Computed values

We ran PBEsol on a (100)-oriented surface of Ti2CoAuGe2 [Pmn21, no. 31] (5.7 Å thick) and found that its work function is 4.71 eV. We ran PBE on the (111) surface of L12 LaTl3 [Pm-3m] (11.1 Å film) and found that its work function is 3.45 eV. We ran PBEsol on the neutral tellurium vacancy in a sheet of HfSeTe (simulation box of 48 atoms) (remark: doubtful) and found that its work function is 4.68 eV. Experimentally, Ag (Fm-3m) has a work function of 4.52 eV. We ran PBEsol on a (10-10)-oriented surface of 4H-Ag [P63/mmc, no. 194] (5.1 Å thick) and found that its work function is 4.67 eV. When the (11-20) surface of NiCuIn [P3m1] (8.7 Å film) is calculated with PBE, the work function is 4.38 eV. When a (001)-oriented surface of B1 ScP (10.5 Å thick) is calculated with PBEsol, the work function is 4.45 eV. When the (110) surface of MoRuSi [F-43m] (4.1 Å film) is calculated with r2SCAN, the work function is 4.33 eV. Measurements on HfSi2 (Cmcm) find a work function of 4.51 eV (298 K). When a (100)-oriented surface of ZrSi2-type HfSi2 (7.3 Å thick) is calculated with PBEsol, the work function is 4.64 eV.